Computed values

Ca2TiO4 (Fd-3m, #227) was studied in r2SCAN, where its electron self-trapping energy equals 0.60 eV, its depth of the self-trapped electron's level equals 1.77 eV and its depth of the level of an electron self-trapped on Ti equals 1.77 eV.
karrooite (MgTi2O5) (Cmcm, #63) was studied in r2SCAN, where its electron self-trapping energy equals 0.24 eV, its depth of the self-trapped electron's level equals 0.90 eV and its self-trapping energy of an electron on a metal or metalloid equals 0.24 eV.